With RPBE//rev-vdW-DF2, we obtain for the dissociation of SiBrCl<sub>3</sub>* into SiCl<sub>3</sub>* and Br* on the Si-terminated TiSi(210) surface (lattice parameters b < c < a) an energy of the transition state relative to the gas-phase reactant of 0.61 eV.

Calculations on the reaction Ni(iPr-amd)2* → Ni(CH3CH(CH2)NC(CH3)NCH(CH3)CH3)(iPr-amd)* + H* on Al/Ni-terminated NiAl(110) precovered with 8.5 H per nm² (1.64 nm² cell, iPr-amd: N,N'-diisopropylacetamidinate) with RPBE//rev-vdW-DF2 (remark: any barrier to entering the layer is left out) yield an energy of the transition state relative to the gas-phase reactant of 3.19 eV.

Calculations on SiH<sub>3</sub>I* → SiH<sub>3</sub>* + I* on the Si-terminated C54-TiSi<sub>2</sub>(111) surface with RPBE//rev-vdW-DF2 (remark: it probably has a faster way to split) yield an energy of the transition state relative to the gas-phase reactant of 0.58 eV.

With RPBE//rev-vdW-DF2, we obtain for the reaction SiClF<sub>3</sub>(a) → SiF<sub>3</sub>(a) + Cl(a) on IrSi(011), Si termination, b < a < c axis convention an energy of the transition state relative to the gas-phase reactant of 1.05 eV.

Calculations on CH<sub>3</sub>CH<sub>2</sub>CH<sub>2</sub>CH<sub>3</sub>* → CH<sub>3</sub>CH<sub>2</sub>CH<sub>2</sub>CH<sub>2</sub>* + H* on Ir(111) with RPBE//rev-vdW-DF2 yield an energy of the transition state relative to the gas-phase reactant of 1.21 eV.

Calculations on the reaction Al(CH3)2I* → Al(CH3)2* + I* on Mo(110) with RPBE//rev-vdW-DF2 (remark: the path may rise further; only an estimate, as no saddle converged; a reactant or product has no intact minimum) yield an energy of the transition state relative to the gas-phase reactant of 0.13 eV.

With optB88-vdW//rev-vdW-DF2, we obtain for the reaction Ru(EtCp)(dmpd)* → Ru(dmpd)* + (EtCp)* on Ru(0001) precovered with 5.0 H per nm² (1.59 nm² cell, dmpd: 2,4-dimethylpentadienyl) (remark: the same calculation in rev-vdW-DF2 missed its lab check on clean surfaces' barriers; the search may have missed a lower arrangement of the layer; any barrier to entering the layer is left out; DFT didn't follow the whole path; the saddle is mainly another motion than the bond's breaking) an energy of the transition state relative to the gas-phase reactant of -0.31 eV.

Calculations on the elementary step SiH<sub>4</sub>(ad) → SiH<sub>3</sub>(ad) + H(ad) on acac-modified Rh(111) (ligand density 1.9 nm⁻²) (1.57 nm² cell, acac: acetylacetonate) with r2SCAN+rVV10//rev-vdW-DF2 (remark: the same calculation in rev-vdW-DF2 missed its lab check on clean surfaces' barriers; any barrier to entering the layer is left out; the saddle is mainly another motion than the bond's breaking; the slab's lower magnetic state isn't used; the top lies below the separated reactants or products) yield an energy of the transition state relative to the gas-phase reactant of -0.51 eV.

Calculations on the reaction SiCl4* → SiCl3* + Cl* on Co/Si-terminated CoSi(100) with RPBE//rev-vdW-DF2 yield an energy of the transition state relative to the gas-phase reactant of 1.08 eV.

Calculations on cleavage of iodine from surface-bound MoO<sub>2</sub>I<sub>2</sub>, with MoO<sub>2</sub>I and I both staying adsorbed, on tetragonal MoSi<sub>2</sub>(112) terminated by silicon with RPBE//rev-vdW-DF2 (remark: the barrier may be too low, as DFT didn't follow the whole path; the top lies below the separated reactants or products) yield an energy of the transition state relative to the gas-phase reactant of -1.46 eV.

With r2SCAN+rVV10//rev-vdW-DF2, we obtain for the reaction Ni(acac)2* → Ni(acac)* + acac* on Ni/Si-terminated NiSi(111) (acac: acetylacetonate) (remark: the same calculation in rev-vdW-DF2 missed its lab check; DFT didn't follow the whole path; the top lies below the separated reactants or products) an energy of the transition state relative to the gas-phase reactant of -3.09 eV.

With r2SCAN+rVV10//rev-vdW-DF2, we obtain for the reaction Al(CH2CHCH2)(CH3)2* → Al(CH2CHCH2)(CH3)* + CH3* on Al/Co-terminated CoAl(110) (remark: the same calculation in rev-vdW-DF2 missed its lab check; the path may not begin at the reactant's pose; the slab's lower magnetic state isn't used) an energy of the transition state relative to the gas-phase reactant of -2.73 eV.

Calculations on BH<sub>2</sub>N(C(CH<sub>3</sub>)(NCH(CH<sub>3</sub>)<sub>2</sub>))(CH(CH<sub>3</sub>)<sub>2</sub>)* → iPr-amd* + BH<sub>2</sub>* on Cu(111) (iPr-amd: N,N'-diisopropylacetamidinate) with RPBE//rev-vdW-DF2 yield an energy of the transition state relative to the gas-phase reactant of 2.32 eV.

With rev-vdW-DF2, we obtain for the reaction AlH(CH3)2* → Al(CH3)2* + H* on Al-terminated θ-CuAl2(001) precovered with 21.9 Cu per nm² (1.46 nm² cell) (remark: this method missed its lab check on clean surfaces' barriers; the layer has a lower arrangement that the search missed; the barrier may be too high, as the path starts above the reactants' lowest state; the surface itself rearranges; counts from the reactant's rearranged layer; the layer is metastable; the top lies below the separated reactants or products) an energy of the transition state relative to the gas-phase reactant of -2.01 eV and an energy of the transition state less that on the clean surface, both relative to the gas of -0.92 eV.

With RPBE//rev-vdW-DF2, we obtain for SiFI3(ads) → SiI3(ads) + F(ads) on Si-terminated CoSi2(111) (remark: a lower path, on which other bonds change too, may exist; only an estimate, as no saddle converged; further bonds break past the saddle) an energy of the transition state relative to the gas-phase reactant of 1.69 eV.

With RPBE//rev-vdW-DF2, we obtain for the elementary step RhF<sub>6</sub>* → RhF<sub>5</sub>* + F* on RhAl(110) (Al/Rh termination, H precoverage 11.9 nm⁻²) (lateral cell area: 1.01 nm²) (remark: only an estimate, as no saddle converged; a reactant or product has no intact minimum) an energy of the transition state relative to the gas-phase reactant of -5.30 eV.

With optB88-vdW//rev-vdW-DF2, we obtain for surface decomposition of SiCl<sub>3</sub>I* to SiCl<sub>2</sub>I* + Cl* on the Si termination of Mo<sub>3</sub>Si(110) (remark: the same calculation in rev-vdW-DF2 missed its lab check; DFT didn't follow the whole path) an energy of the transition state relative to the gas-phase reactant of -0.67 eV.

Calculations on the elementary step C<sub>2</sub>H<sub>4</sub>* → CH<sub>2</sub>CH* + H* on Al<sub>3</sub>Sc(111) (Al/Sc termination, N precoverage 13.8 nm⁻²) (lateral cell area: 1.16 nm²) with RPBE//rev-vdW-DF2 (remark: the layer has a lower arrangement that the search missed; the barrier may be too high, as the path starts above the reactants' lowest state; the surface itself rearranges; counts from the reactant's rearranged layer; the top may be too high, as its layer is in a higher form than the reactant's; the layer is metastable) yield an energy of the transition state relative to the gas-phase reactant of 1.61 eV and an energy of the transition state less that on the clean surface, both relative to the gas of 0.78 eV.